{"formula": "Al4SbAs2P", "sg": "P-42m", "xc": "DFT (PBEsol)", "remark": "doubtful: it includes the strain energy of another functional's geometry", "energy of mixing ΔE_mix (reference states: Al4Sb3P and Al4As3P, both in space group P-43m) [meV atom⁻¹]": 20.83}